First-principles data

Within LDA, substitutional sodium on the chromium site in rock salt CrN (Fm-3m) (sublattice concentration 1/16) (remark: not the ground state) is found to have a density of electronic states g(E) within roughly 0.4 eV on either side of the Fermi level of 1.051 states/eV per atom, a degree of spin polarisation around E<sub>F</sub> of 37.46 % and a largest on-site spin moment of 1.580 Bohr magnetons.
A neutral missing tantalum atom (site 1 of 5) in C<sub>8</sub>Ta<sub>5</sub>VW<sub>2</sub> (Cm) (periodic cell with 48 atoms) was studied in LDA, where its density of electronic states g(E) within roughly 0.4 eV on either side of the Fermi level equals 0.351 states/eV per atom.
A neutral carbon interstitial defect in Nb<sub>14</sub>RhW (Cmmm) (periodic cell with 32 atoms) was studied in PBEsol, where its density of electronic states g(E) within roughly 0.4 eV on either side of the Fermi level equals 0.917 states/eV per atom.
IrNi2CuAl4 (Pmm2) was studied in HSE06, where its density of electronic states g(E) within roughly 0.4 eV on either side of the Fermi level equals 0.226 states/eV per atom.
Within r2SCAN+rVV10, substitutional tungsten on the titanium site (site 1 of 4) in CN<sub>4</sub>Ti<sub>8</sub> (P-4m2) (sublattice concentration 1/16) is found to have a density of electronic states g(E) within roughly 0.4 eV on either side of the Fermi level of 0.528 states/eV per atom.
Within LDA, Tl substituting for Al (5-fold site) in CaZn2Al2 (Cmme) (1 in 12) is found to have a density of electronic states g(E) within roughly 0.4 eV on either side of the Fermi level of 0.345 states/eV per atom.
Within r2SCAN+rVV10, N substituting for O in RuO2 (P42/mnm) (12.5% N) is found to have a density of electronic states g(E) within roughly 0.4 eV on either side of the Fermi level of 0.622 states/eV per atom.
Within HSE12, Cd substituting for Pd in SrMgPdGe2 (I-4m2) (1 in 5) is found to have a density of electronic states g(E) within roughly 0.4 eV on either side of the Fermi level of 0.206 states/eV per atom.
Within PBEsol, a neutral La interstitial in La9In3N2 (P-3m1) (28-atom cell) is found to have a density of electronic states g(E) within roughly 0.4 eV on either side of the Fermi level of 0.921 states/eV per atom.
Within SOGGA, substitutional gold on the magnesium site in ordered Mg<sub>0.5</sub>Zn<sub>0.5</sub>Ag (Fm-3m) (sublattice concentration 1/8) is found to have a density of electronic states g(E) within roughly 0.4 eV on either side of the Fermi level of 0.284 states/eV per atom.
Within r2SCAN, Rh<sub>2</sub>Sn (Pnma) is found to have a density of electronic states g(E) within roughly 0.4 eV on either side of the Fermi level of 0.687 states/eV per atom.
Substitutional cobalt on the nickel site (4-fold site) in CaGa<sub>2</sub>La<sub>2</sub>Ni<sub>4</sub> (C2/m) (sublattice concentration 1/12) was studied in PBEsol, where its density of electronic states g(E) within roughly 0.4 eV on either side of the Fermi level equals 0.696 states/eV per atom.